Simulation summary

1. oxygen-vacancy–hydrogen complex near the interface of an amorphous ZrO2 film on amorphous SiO2, 0.3 Å into the a-ZrO2 from interface 1: TASK (remark: one site in one model; one charge is only metastable; the glass itself may hold the carrier; the passivant doesn't stay bonded at the defect; includes a wider rearrangement of the stack; the same calculation in HSE06 missed its lab check) defect level (+2/+1) above EV of a-ZrO2 -0.32 eV
2. near-interface oxygen vacancy in a-ZrO2/a-Al2O3, 5.2 Å into the a-Al2O3 from interface 1: HISS (remark: one site in one model; a metastable level in HSE06; a nearby site is lower; a lower state of another sort isn't counted; a lower structure may be missing; the same calculation in HSE06 missed its lab check) defect level (+2/+1) above EV of a-ZrO2 3.42 eV